First-principles data

## ordered CaI$_{1.25}$Cl$_{0.75}$ (Cm)
r2SCAN+D3(BJ) results
remark: doubtful
electron effective mass: 1.03 m_e

## F1 I3 Na2 V1 (Immm)
HSEsol results
net spin moment: 0.43 Bohr magnetons per atom

## BeZnTeSe (Pmc21)
DFT-HSE06 results
remark: doubtful: it includes the strain energy of another functional's geometry
BeZnTe$_{2}$–BeZnSe$_{2}$ mixing energy (Pmc21 endmembers as reference): 43.56 meV atom⁻¹

## KRbSiF2Cl4 (Cm)
BLYP results
remark: doubtful: it includes the strain energy of another functional's geometry
ΔE$_{f}$: -2.04 eV per atom

## Al4 As2 P1 Sb1 (P$\bar{4}$2m), -1.2% strain applied along the [110] axis
GFN1-xTB (tight binding) results
cell volume per atom: 22.3 A^3/atom

## As1 Pd1 Sb1 (Pmn2$_{1}$), +1.6% (001) biaxial strain
DFT-HSE06 results
lowest zone-center optical phonon frequency (negative if imaginary): 82.67 1/cm

## Ir1 Ti3 (Immm)
DFT-PBEsol results
polycrystalline transverse sound velocity: 2.994 km s⁻¹
Debye temperature from elastic constants: 402.0 K
experiment: Ir1 Ti3 (A15, Pm-3n): Debye temperature 238 K

## F6 Pb1 Rb2 Zn1 (Fm$\bar{3}$m)
LAK results
calculated min. direct gap: 5.341 eV